At the vdW-DF2 level, the point defect Ba_K in K2B2S7 [P-1] (on 1 of 8 sublattice sites) shows a total magnetic moment per cell of 1.005 μ_B and a largest local magnetic moment (spin contribution) of 0.285 μ_B. According to r2SCAN, the point defect Al_Pt in fluorite-type PtIn2 (on 1 of 8 sublattice sites) has a D(E) averaged from about 0.4 eV below to about 0.4 eV above EF of 0.359 states/eV per atom.